First-principles data

B3LYP-D4/C-PCM gives the third transition state in the aqueous cleavage of the Si-N bond of Si(NHSiH3)2(NH2)-NHSiH3 (a cluster model of silicon nitride) by H3PO4 with H3O⁺ (3 further explicit waters, etchant at 1 mol/L, its parts already together, associative path; at this point: Si-N breaks) a Si–N(leaving group) distance of 2.597 Å and a magnitude of the imaginary vibrational frequency of 125 cm^-1.

B3LYP-D4/C-PCM predicts that the fourth transition state in the aqueous cleavage of the Si-N bond of SiF3-N(SiH3)2 (a cluster model of silicon nitride) by acetic acid (3 further explicit waters, etchant at 1 mol/L, associative path; at this point: Si-O forms and 3 H transfers) has a Si–N(leaving group) distance of 1.967 Å, a magnitude of the imaginary vibrational frequency of 356 cm^-1, a length of the partially formed Si-O bond of 2.118 Å and an angle θ between the incipient bond and the bond to the leaving group (LG) of 84 degrees.

B3LYP-D4/C-PCM gives the first intermediate of Si-N bond cleavage by OH⁻ in the silicon nitride cluster model Si(OH)3-NHSiH3 in aqueous solution (2 further explicit waters, etchant at 1 mol/L, associative path; at this point: adduct) a Si–N(leaving group) distance of 1.745 Å.

B3LYP-D4/C-PCM gives the third intermediate in the aqueous cleavage of the Si-N bond of Si(NHSiH3)(NH2)2-NHSiH3 (a cluster model of silicon nitride) by HF with H3PO4 (3 further explicit waters, etchant at 1 mol/L, its parts already together, associative path; at this point: adduct) a Si–N(leaving group) distance of 1.971 Å.

B3LYP-D4/C-PCM gives the third transition state in the aqueous cleavage of the Si-N bond of Si(NH2)2(OH)-NH2 (a cluster model of silicon nitride) by OH⁻ with N(CH3)4⁺ (3 further explicit waters, etchant at 1 mol/L, its parts already together, associative path; at this point: Si-N breaks and H transfer) a Si–N(leaving group) distance of 2.207 Å and a magnitude of the imaginary vibrational frequency of 504 cm^-1.

ωB97X-D3(BJ) predicts that the transition state of the gas-phase ligand exchange Hf(N(CH3)2)4 + SiH2I2 → Hf(N(CH3)2)3I + SiH2IN(CH3)2 (reaction path with spin multiplicity 1) has a r_Si–N (forming bond) of 1.88 Å and a Mayer bond order between the bond-forming Si and N atoms of 0.75.

B3LYP-D4/C-PCM gives the second transition state in the aqueous cleavage of the Si-N bond of Si(NH2)3-NH2 (a cluster model of silicon nitride) by HF (1 further explicit water, etchant at 1 mol/L, associative path; at this point: Si-N breaks) a Si–N(leaving group) distance of 2.698 Å and a magnitude of the imaginary vibrational frequency of 138 cm^-1.

B3LYP-D4/C-PCM predicts that the third saddle point on the path by which the H2F3⁻ anion cleaves the Si–N bond of the silicon nitride model compound Si(NHSiH3)2(NH2)-NHSiH3 in water (3 further explicit waters, etchant at 1 mol/L, associative path; at this point: Si-N breaks) has a Si–N(leaving group) distance of 2.710 Å and a magnitude of the imaginary vibrational frequency of 73 cm^-1.

B3LYP-D4/C-PCM predicts that the second intermediate in the aqueous cleavage of the Si-N bond of SiF2-NH in the ring SiF2NH(SiH2NH)3 (a cluster model of silicon nitride) by water (helped by H3PO4) (3 further explicit waters, etchant at 1 mol/L, associative path; at this point: adduct) has a Si–N(leaving group) distance of 1.842 Å, an interatomic distance between Si and O in the new bond of 1.753 Å and an angle θ between the newly formed bond and the bond to the leaving group (LG) of 92 degrees.

B3LYP-D4/C-PCM gives the second saddle point on the path by which water, aided by H3PO4, cleaves the Si–N bond of the SiCN model compound SiF3-NHSi(CH3)3 in aqueous solution (3 further explicit waters, etchant at 1 mol/L, associative path; at this point: H transfer) a Si–N(leaving group) distance of 1.765 Å and a magnitude of the imaginary vibrational frequency of 686 cm^-1.

B3LYP-D4/C-PCM gives the first transition structure for solution-phase hydrolysis by water of the Si–N linkage of SiF3–NHSi(NH2)3, a silicon nitride cluster model (3 further explicit waters, in pure water, associative path; at this point: Si-O forms) (remark: the vibrations don't confirm a saddle) a Si–N(leaving group) distance of 1.660 Å, a magnitude of the imaginary vibrational frequency of 28 cm^-1, a length of the partially formed Si-O bond of 3.240 Å and an angle θ between the incipient bond and the bond to the leaving group (LG) of 65 degrees.

B3LYP-D4/C-PCM predicts that the third intermediate in the aqueous cleavage of the Si-N bond of Si(NH2)F2-N(SiH3)2 (a cluster model of silicon nitride) by two HF (3 further explicit waters, etchant at 1 mol/L, its parts already together, associative path; at this point: adduct) has a Si–N(leaving group) distance of 1.945 Å.

B3LYP-D4/C-PCM gives INT2 on the aqueous-phase pathway for Si–N bond breaking by H3PO4 in the Si(NH2)2(OH)-NHSiH3 cluster model of silicon nitride (3 further explicit waters, etchant at 1 mol/L, associative path; at this point: adduct) a Si–N(leaving group) distance of 1.721 Å.

B3LYP-D4/C-PCM predicts that the third intermediate in the aqueous cleavage of the Si-N bond of Si(NH2)3-NH2 (a cluster model of silicon nitride) by acid hydrolysis with H3O⁺ (4 further explicit waters, etchant at 1 mol/L, associative path; at this point: adduct) has a Si–N(leaving group) distance of 1.714 Å, an interatomic distance between Si and O in the new bond of 1.664 Å and an angle θ between the newly formed bond and the bond to the leaving group (LG) of 121 degrees.

B3LYP-D4/C-PCM predicts that the wet-etch intermediate for aqueous cleavage of the Si-N bond in Si(OH)3-NHSiH3, a cluster representing silicon nitride, by HF (no further explicit waters, etchant at 1 mol/L, associative path; at this point: adduct) has a Si–N(leaving group) distance of 1.982 Å, an interatomic distance between Si and F in the new bond of 1.706 Å and an angle θ between the newly formed bond and the bond to the leaving group (LG) of 179 degrees.

B3LYP-D4/C-PCM gives the second transition state in the aqueous cleavage of the Si-N bond of Si(NHSiH3)(NH2)2-NH2 (a cluster model of silicon nitride) by water (3 further explicit waters, in pure water, associative path; at this point: Si-N breaks) a Si–N(leaving group) distance of 2.715 Å and a magnitude of the imaginary vibrational frequency of 96 cm^-1.